Simulation summary

According to PBEsol, tetragonal MgHfO<sub>3</sub> in #140 has an E<sub>form</sub> of -2.98 eV atom⁻¹.
At the PBE level, the (100) surface of Te5Se in P2 (5.8 Å film) shows an EA of 4.70 eV.
At the LDA level, a silicon dopant on a carbon site (Si<sub>C</sub>) (site 5 of 5) in monoclinic Al<sub>4</sub>HfZrC<sub>5</sub> in #8 (1 in 15) (remark: doubtful: it includes the strain energy of another functional's geometry) shows an energy of substitution of 1.55 eV.
According to PBE+D3(BJ), Cs2Pb2Br5Cl in I4/mmm (remark: doubtful: it includes the strain energy of another functional's geometry) has an energy of mixing ΔE<sub>mix</sub> (reference states: CsPbBr<sub>3</sub> and CsPbCl<sub>3</sub>, both in space group Pm-3m) of 1.412 meV atom⁻¹.
According to PET-MAD-S 1.6 (machine-learned potential), trigonal PtAu<sub>2</sub>Cu<sub>9</sub> in #164 has a bulk modulus K of 138 GPa.
At the PET-OMAD-S (machine-learned potential) level, tetragonal Pt<sub>3</sub>Rh<sub>5</sub> in #139 shows a ΔH<sub>mix</sub> from the Fm-3m end members Rh and Pt of -27.61 meV atom⁻¹.
At the r2SCAN level, a nitrogen dopant on a carbon site (N<sub>C</sub>) (site 5 of 8) in rhombohedral MoSi<sub>7</sub>C<sub>8</sub> in #160 (12.5% N) shows an a of 3.078 angstrom, a c lattice constant of 61.73 angstrom, an average nearest-neighbor distance at the 4-coordinate dopant site of 1.892 angstrom and a ΔV<sub>atom</sub>/V<sub>atom</sub> of -0.890 %.
At the r2SCAN level, the (11-20) surface of CdSiNSb in P3m1 (9.8 Å film) shows an IP of 4.90 eV.
According to PBE, a neutral beryllium monovacancy (V<sub>Be</sub>) in cubic BeCo<sub>2</sub>Si in #225 (32-atom cell) (remark: doubtful) has a DOS within ~0.4 eV of E<sub>F</sub> of 0.332 states/eV per atom.
According to HSE06@PBE, a 2D sheet of monoclinic Bi<sub>3</sub>SbSeTe<sub>5</sub> in #6 (2 layers) (remark: doubtful) has an IP of 4.97 eV.
According to PBE, a sheet of Pb3SnI8 has an EA of 3.86 eV.
At the PBE level, the InN (11-20) surface (7.1 Å film) shows an IP of 5.43 eV.